Simulation summary

compound & symmetry & theory & result \\
\hline
GaY2Zn2 & C2/m, No. 12 & DFT (r2SCAN) & absorption of a small sphere in water (400 to 700 nm) 21 μm²/μm³; absorption of a small sphere in water (700 to 1350 nm) 6.1 μm²/μm³ \\
As2CaLaNi2 & P-3m1, No. 164 & DFT (r2SCAN) & mean interband ε2 from 800 to 2500 nm 20 \\
Cl6CsMnNp & Imma, No. 74 & r2SCAN+U & mean Bader basin volume (Cs) 42.7 Å³; mean Bader basin volume (Mn) 11.2 Å³; mean Bader basin volume (Np) 21.5 Å³; mean Bader basin volume (Cl) 33.8 Å³ \\
Mg2PPd3 & R-3m, No. 166 & DFT (r2SCAN) & width of hyperbolic range 0.00 eV; mean interband ε2 from 800 to 2500 nm 21 \\
C8H3NOS2 & P21/c, No. 14 & r2SCAN+rVV10 & mean electron effective mass 5.40 electron masses \\
AgHf2Sc2 & I4/mmm, No. 139 & DFT (r2SCAN) & magnetisation 0.14 T; spin polarisation at Fermi level -10 % \\
BCuO5Pa & C2/c, No. 15 & DFT (r2SCAN) & net magnetic moment 0.00 μB per atom \\
C20H40Cl2CoN8O6 & P-1, No. 2 & r2SCAN+rVV10 & energy above hull 134 meV/atom; cohesive energy 4.39 eV/atom; density 1.47 g/cm³ \\
Am2Sn2O7 & Fd-3m & DFT (r2SCAN) & nearest neighbours (Sn–O) 2.07 Å; nearest neighbours (Am–O) 2.29 Å \\
Ag4Mg4Zn3 & I4/mmm, No. 139 & DFT (r2SCAN) & interband ε2 (3 eV) 8.4; interband ε2 (5 eV) 2.2 \\
AuMg2Zn6 & C2/m, No. 12 & DFT (r2SCAN) & formation energy -0.17 eV per atom \\
Ag3La2Zn2 & Cmcm, No. 63 & DFT (r2SCAN) & nearest neighbours (Ag–Zn) 2.67 Å; nearest neighbours (La–Ag) 3.15 Å \\